According to r²SCAN, a Ga atom (bonded to 4 O; 3.21 Å from the defect) at interstitial H (charge -1; as H on metal; nearest metals Zn at 1.7 Å, Zn at 1.7 Å, Zn at 2.4 Å, Zn at 2.5 Å and Zn at 3.0 Å) in melt-quenched amorphous InGaZnO4 (quench rate 270 K/ps) (remark: such values missed their lab check; a learned potential made the glass; usually not the lowest form at this charge) has a C_Q(⁷¹Ga) of 20.1 MHz and a η (EFG) of 0.76.